1. TeSe (space group P1): r2SCAN+rVV10 theoretical band gap Eg 0.65 eV; vs lab value: Se0.5Te0.5 (alloy, P3121): optical gap = 0.75 eV (approximate, nominal composition, optical absorption)
2. Al2V2O7 (space group P-1), (-121) surface: r²SCAN surface formation energy 0.91 J/m²
3. La₄H₇ (space group P4̄3m): r²SCAN E_f -0.68 eV atom⁻¹
4. InCuBi₂O₆ (space group P1): r2SCAN+rVV10 volume 13.2 Å³ per atom
5. Be₃Li₄O₅ (space group Imm2): r²SCAN bulk modulus B0 142 GPa
6. InMg₂O₄ (space group Fd3̄m): r²SCAN volume 11.7 Å³ per atom
7. HfF₄ (space group P2₁/c): r2SCAN+rVV10 E_f -4.12 eV atom⁻¹; vs lab value: HfF4 (monoclinic, C2/c): formation enthalpy = -461.4 kcal/mol (298 K)
8. Rb₃MnGa₂O₁₀H₄ (space group P2): r²SCAN ρ_calc 3.31 g/cm^3, E_compound − E_competing phases 57 meV/atom, cohesive energy per atom 4.03 eV atom⁻¹
9. KB₆ (space group Pm3̄m), no spin: r²SCAN ρ_calc 2.31 g/cm^3, cohesive energy per atom 5.51 eV atom⁻¹, DOS at the Fermi level 0.17 per eV per atom; vs lab value: KB6 (CaB6 type, cubic, Pm-3m): density = 2.29 g/cm³ (liquid displacement)
10. ZrAl₂BaO₆ (space group I4/mmm): r²SCAN theoretical band gap Eg 3.20 eV
11. VRuYO₆ (space group Pc): r2SCAN+rVV10 volume 12.1 Å³ per atom
12. Be₆SiC₄ (space group R3m): r²SCAN net magnetic moment μ 0.00 μB per atom
13. GaLiP₄O₁₂ (space group Pbcn): HSE06 theoretical direct band gap 7.46 eV
14. CdCu₂SiS₄ (space group I4̄2m): r2SCAN+rVV10 bulk modulus B0 85 GPa
15. MgAs₂O₆ (space group P3̄1m): diffusion Monte Carlo on cohesion (with LDA's fixed nodes, against r2SCAN+rVV10) diffusion Monte Carlo correction to the cohesive energy -0.04 eV atom⁻¹
16. Fe₃Mn₂Y (space group P6mm): r²SCAN E_f 0.08 eV atom⁻¹